DFT results

formula; system; method; remark; largest H–Sn–H bond angle [deg]
gaseous SnH3Ph⁻; doublet, anion of: trihydrido(phenyl)tin; ωB97X-D3(BJ); the ion is at best metastable; 167